According to DFT-PBEsol, adsorbed P* on the (100) facet of cubic copper (Cu) (Fm-3m, No. 225) (unreconstructed, with the step along [011], on the vicinal (9 -1 1) surface with terraces 11.4 Å wide, one P per 7.6 Å of step, with P in the terrace's middle, bonded to 4 Cu of the terrace) has a height above the unrelaxed terrace of 1.29 Å and a shortest P-Cu distance of 2.23 Å.
At the DFT-PBEsol level, the solute Mn on the (111) surface of Rh (Fm-3m) (unreconstructed, with the B step (close-packed, with a triangular microfacet), on the vicinal (332) surface with terraces 12.3 Å wide, one Mn per 8.0 Å of step, with Mn in place of a top-layer Rh atom in the terrace's middle) shows a height above the unrelaxed terrace of 0.00 Å and a shortest Mn-Rh distance of 2.65 Å.